MoRu$_{4}$Al$_{3}$ (space group P4/mmm, tetragonal) by HISS => calculated band gap E$_{g}$ 0.0 eV
Sc$_{5}$GaN$_{6}$ (space group C2/m, monoclinic), biaxial ε$_{∥}$ = +1%, (001) plane by HSE06 => V/N 11 Å³/atom
HfV (space group Pm-3m), spins parallel by LDA => density of states within about 0.4 eV of the Fermi energy 2.003 states/eV per atom, electron spin polarization in an energy window around E$_{F}$ -3.04 %, maximum local spin moment 0.653 μB
Cd$_{4}$HgZnSe$_{6}$ (space group P3m1, trigonal) by PET-OMAD-S (machine-learned potential) => enthalpy of formation -0.5 eV per atom
Hf$_{3}$Rh$_{2}$PdAl$_{3}$ (space group P$\bar{6}$2m, hexagonal) by r²SCAN => density of states within about 0.2 eV of the Fermi energy 0.432 states/eV per atom
MoReGaC (space group P$\bar{3}$m1, trigonal) by PET-OMat-S (machine-learned potential) => elastic constant C$_{44}$ 91.36 GPa, isotropic Poisson ratio (VRH) 0.343, longitudinal wave velocity of the polycrystalline aggregate 4.853 km/s, polycrystalline transverse sound velocity 2.370 km/s, Debye temperature derived from elastic moduli 335.7 K
Li3NpO4 (space group Fmmm) by SevenNet-l3i5 (machine-learned potential) => bulk modulus 87 GPa
Be$_{2}$Zn$_{3}$Se$_{3}$Te$_{2}$ (space group R3m, rhombohedral) by TM => calculated band gap E$_{g}$ 1.1 eV